According to HSE06 on r2SCAN geometries, an O atom (bonded to 1 In, 1 Ga and 2 Zn; 3.09 Å from the defect) at interstitial H (charge -1; as H on metal; nearest metals Zn at 1.6 Å, Zn at 1.8 Å, Ga at 2.6 Å, Zn at 2.7 Å and In at 3.2 Å) in InGaZnO4 in the amorphous state (remark: such values missed their lab check; a learned potential made the glass; usually not the lowest form at this charge; the sign means little, as η is near 1) has a nuclear quadrupole coupling constant C_Q of ¹⁷O of -1.91 MHz.